DFT results

## Mo3C2 (space group C2/m)
linear response in PBEsol results
electron-phonon interaction constant λ: 1.05

## NaAgCu2O4 (space group C2/m)
r2SCAN+U results
enthalpy of formation: -0.81 eV atom⁻¹

## BeCN2 (space group I-42d)
r2SCANh, of the electrons alone, at long wavelengths results
Δn: 0.478
refractive index (RI): 1.856

## YZrONS (space group P-3m1), temperature: 300
HSE06 results
κ_L along the highest-κ_L direction (BTE, HSE06, 300 K): 16.24 W/m·K
mean phonon thermal conductivity κ_ph at 300 K for isotopically pure material (Boltzmann transport, HSE06): 13.74 W/m·K
proportion of heat-carrying phonon scattering due to 4-phonon interactions at 300 K (Peierls-Boltzmann equation, HSE06 hybrid functional): 3.9 %
cutoff MFP giving half of the total lattice thermal conductivity at 300 K by the BTE with the HSE06 hybrid functional: 30.8 nm
lattice thermal conductivity along the a axis at 300 K from the Boltzmann transport equation with HSE06: 16.24 W/m·K
lattice contribution to the thermal conductivity along b at 300 K (Boltzmann transport, HSE06 hybrid functional): 16.24 W/m·K

## ZnO (space group Pnma), (001) surface plane
r2SCAN+rVV10 results
E_vac − E_VBM: 5.44 eV
experiment: ZnO (P63mc): ionisation energy 7.3 eV (n-type, photoelectric emission)

## B8AsP (space group R3m), (10-14) surface plane
r2SCAN+rVV10 results
remark: may be polar
γ_surf: 2.38 J/m2

## SrTeO3 (space group C2/c)
HSE06 results
calculated direct band gap: 4.28 eV
density: 4.61 g/cm3
decomposition energy (negative if stable): -14 meV per atom
experiment: SrTeO3 (phase not stated): density 4.82 g/cm³

## NaBiTeSe (space group R3m), temperature: 900, bands: hse06, carriers: holes, doping: 19
phonons at Γ and the response to a field (r2SCAN+rVV10) results
static permittivity entered in the AMSET transport calculation: 41.5
effective polar optical phonon energy: 20 meV

## CdInPS (space group R3m)
r2SCAN results
net spin moment: 0.00 μ_B/atom

## Ti3Te (space group Pm-3n)
r2SCAN+rVV10 results
atomic volume: 17.3 Å^3/atom

## Nb3Cu (space group P4/nmm), (103) surface plane
r2SCAN results
γ_surf: 2.33 J/m2

## TlBiCu4W2O12 (space group P212121)
r2SCAN+U results
atomic volume: 13.8 Å^3/atom